Computed values

HfO2 (Pca21), N on O's site next to N on O's site, charge +1, spin 1/2, on the O site with 3 Hf at a mean 2.10 Å and the O site with 3 Hf at a mean 2.10 Å, about C1 symmetry, nucleus: Hf with 5 O at 2.03 to 2.19 Å and 2 N at 2.05 to 2.19 Å, 2.05 Å from the atom with the most spin
functional: DD-PBE0 on HSE06 geometries
remark: the electron may be partly the host's own; the isotropic part lacks core polarization
isotropic component of the ¹⁷⁷Hf hyperfine tensor: -13.6 MHz
¹⁷⁷Hf dipolar HFC A_dip (A∥ = A_iso + 2A_dip): 1.45 MHz